DFT results

tantalum disilicide (space group P6222), Ag impurity, chemical potentials bounded by the elemental phases or spontaneous vacancy formation, competing compounds not considered; RPBE on r2SCAN geometries (remark: the same calculation in r2SCAN missed its lab check); Q (V_Si mechanism, equilibrium, Ta-rich, from the most stable site): 1.96 eV; activation energy for Si-vacancy-mediated diffusion at equilibrium under Si-rich conditions, referenced to the most stable site: 2.63 eV